dipolar dissociation (DD) channel e⁻ + SiFI₃ → F⁻ + [SiI₃]⁺ + e⁻ (gas phase) by B2GP-PLYP-D3(BJ)//ωB97X-D3(BJ) (remark: not checked against measurements) -> Eth (thermochemical, 0 K) 9.86 eV
decomposition of surface-bound CH₂CC(O)CCHCHC to surface-bound CHCC(O)CCHCHC and hydrogen adatom on Ir(111) by RPBE//rev-vdW-DF2 -> transition-state energy relative to the adsorbed reactant 0.52 eV
alpha-cristobalite SiO₂ (101) surface carrying 4.9 × 10¹⁴ single silanols/cm², band of the Hf-O stretch of OH bonded to Hf (mixed with the bend of OH bonded to Hf; the 2nd highest in wavenumber of 3 such; one mode per cell) at the reacting site before the step Hf-O-H* + ZrCl4 → Hf-O-ZrCl3* + HCl (earlier: HfCl4 binds at O-H and loses Cl as HCl, then H2O replaces the grafted group's Cl with OH, releasing HCl (three times)), 1.6 nm² supercell by rev-vdW-DF2 (remark: not checked against measurements; less sure, as it couples to atoms that were held) -> absolute IR intensity A per cell (E-field perpendicular to the surface) 1.0 km/mol
wurtzite GaN [P63mc], Re on Ga's site, net spin 1 μB at charge +3 and 2 μB at charge +2 by r2SCAN (remark: such values missed their lab check) -> PL FWHM (0 K, electron capture, initial charge +3) 0.43 eV
TaN [P-6m2], Si migration by the vacancy mechanism, on N's site, paired with a vacancy of N by RPBE on r2SCAN geometries (remark: not checked against measurements; may not be converged with the cell's size) -> solute–vacancy binding enthalpy at 0 K (positive when the pair is bound) 0.49 eV
gaseous InH(OtBu), name: (tert-butoxo)hydridoindium by ωB97X-D3(BJ) -> charge on the In atom from Hirshfeld population analysis (HPA) 0.41 e, Hirshfeld charge on the terminal H atom bonded to the central In -0.13 e, total Hirshfeld charge of the OC(CH₃)₃ fragment -0.28 e, Hirshfeld spin density on In 0.67, Hirshfeld spin population ρ_spin of the single-atom H substituent on the central In 0.18, sum of Hirshfeld atomic spin populations over the tert-butoxido ligand 0.15
the aqueous cleavage of the Hf-O bond of Hf(OH)2F-OHf(OH)3 (a cluster model of HfO2) by H3PO4, 3 further explicit waters, etchant at 1 mol/L, an alternative to the lowest path found, a path on which the metal first binds the new group by PBE0-D3(BJ)/SMD//B3LYP-D4 (remark: this method missed its lab check; the vibrations don't confirm a saddle; the metal has fewer neighbors than in many solids, so may react far more easily than its film; the metal may hold too few waters; ωB97M-V's barriers on metals are below measured ones; forms with a further bridge, which can be much lower, were left out) -> activation free energy at 25 °C (largest rise from the reactants or any earlier minimum) 66.2 kJ mol⁻¹
Si(100)-(2×1) with coadsorbed OH and H (one pair per dimer, all OH along one edge of the dimer row), band of the umbrella of CH3 bonded to N (3 modes per cell) at the reacting site after the step O-H* + Hf(NEtMe)4 → O-Hf(NEtMe)3* + HNEtMe, 1.2 nm² supercell by PBEsol (remark: not checked against measurements; the product may have lower forms; rough, from few k-points) -> sum of the two in-plane components of the infrared intensity per cell 22 km/mol
gas-phase dissociative ionization e⁻ + GeCl3(NEtMe) → GeCl2(NEtMe) + Cl⁺ + 2 e⁻ by PBE0-D3(BJ)//ωB97X-D3(BJ) (remark: not checked against measurements) -> Eth (thermochemical, 0 K) 16.66 eV
amorphous In-Ga-Zn oxide (In:Ga:Zn = 2:1:2), O atom (neighbours Zn at 2.00 Å (which has 4 O), Zn at 2.03 Å (4 O), In at 2.08 Å (4 O), In at 2.20 Å (5 O); 2.93 Å from the defect) at an O vacancy (charge 0; the missing O was bonded to 2 In and 2 Zn; nearest metals Zn at 1.8 Å, In at 1.9 Å, Zn at 2.2 Å, In at 2.5 Å and In at 2.9 Å) by LAK ΔSCF on r2SCAN geometries (remark: not checked against measurements; a learned potential made the glass; it may ionize in a larger cell) -> ΔBE(O 1s) relative to the O mean in the defect-free film 0.43 eV
hexagonal Lu₅Sn₃ [P6₃/mcm, hexagonal], structure optimized with r2SCAN by LAK -> vF (Fermi-surface average) 3.17 ×10⁵ m/s
wurtzite GaN doped with 33.3% Gd on the cation sites, (0001) epitaxial film, 0% biaxial strain, alloy modeled by one Ga₃₂Gd₁₆N₄₈ SQS by PBEsol (remark: not checked against measurements) -> vL along c at constant D 5.73 km s⁻¹
F-covered monoclinic ZrO₂(-111), 18.0 F atoms/nm², reaction ZrBr3* + F* + HBr(g) → ZrBr4* + HF(g) at a top Zr atom (originally bonded to already come out onto the surface, 6.4 Å from its site, and has 6 F), with surface reconstruction, 1.33 nm² surface cell by HSE06-D3(BJ)//r2SCAN+rVV10 (remark: not checked against measurements; a state may be metastable; includes a rearrangement of the surface; the surface has many rebuilt forms, and lower ones may exist; the surface is metastable, as it has a lower form) -> energy change on ligand uptake 0.18 eV
gaseous HfMe(NMe2)⁺, doublet, cation of: (dimethylamido)(methyl)hafnium by ωB97X-D3(BJ) -> charge on the Hf atom from Hirshfeld population analysis (HPA) 0.96 e, q_Hirshfeld(CH₃) -0.06 e, Hirshfeld charge of the dimethylamido group 0.10 e, Hirshfeld spin density on Hf 0.96, Hirshfeld spin population on CH₃ 0.03, dimethylamido ligand spin population from Hirshfeld analysis 0.01
a-InGaZnO₄ at a low density of 5.24 g/cm³, O vacancy (charge +1; the missing O was bonded to 2 In and 1 Ga; nearest metals Ga at 1.8 Å, In at 2.3 Å, In at 2.4 Å, Ga at 3.2 Å and In at 3.4 Å) by HSE06 on r2SCAN geometries (remark: not checked against measurements; a learned potential made the glass; this form is never the stable one in HSE06) -> standard deviation of the complete electron paramagnetic resonance line shape from hyperfine coupling to indium, gallium and hydrogen nuclei 88.8 mT, second-moment width √M2 of the full In, Ga and H ESR hyperfine envelope omitting the nucleus with the largest share of M2 21.9 mT, spin delocalization (participation ratio, fraction of the ~170-atom cell) 0.030
bare (010) surface of NiSi (space group Pnma, b < a and b < c), Mo atom (bonded to 2 O and 2 Cl, and to 2 Si and 2 Ni of the surface) of intact adsorbed MoO2Cl2, adsorbate coverage of 0.89 per nm² by r2SCAN ΔSCF on r2SCAN+rVV10 geometries (remark: its lab check passed, but had no case like this; the thin slab distorts; the surface is metastable, as it has a lower form; its calibration, in a metal, may not carry over; less sure for a transition metal in a compound) -> BE(Mo 3d5/2) relative to the Fermi edge with single-line experimental calibration 228.84 eV